At the r²SCAN+rVV10 level, a freestanding MgO thin film with (110) surfaces and 10 cation layers derived from the Fm-3m rocksalt structure (2×2 cell, with 1 NH3 taken up on each face per 50 Å² cell) (remark: not checked against measurements) shows a tensile surface stress along the 5.92 Å in-plane lattice vector (compression negative) of -3.57 N/m, a transverse surface stress (90° to the 5.92 Å cell axis, tensile > 0) of 2.20 N/m and an absolute shear surface stress along the 5.92 Å lattice vector of 0.13 N/m.